Zn(NH₃)CO₃ (space group Pna2₁, #33); r2SCAN+rVV10 and r2SCAN; largest longitudinal e: 0.29 C/m²; largest longitudinal d: 11.9 pC/N; largest shear d: 15.4 pC/N; size of hydrostatic d: 10.2 pC/N; largest longitudinal g: 271 mV m/N; largest thickness coupling k2: 5.4 %
YGaI (space group P3̄m1, #164), holes; HSE06 with spin–orbit coupling; Seebeck coefficient at 900 K (doping 1e+18 per cm³): -86 μV/K; Seebeck coefficient at 900 K (doping 1e+19 per cm³): -85 μV/K; Seebeck coefficient at 900 K (doping 1e+20 per cm³): -80 μV/K; Seebeck coefficient at 900 K (doping 1e+21 per cm³): 22 μV/K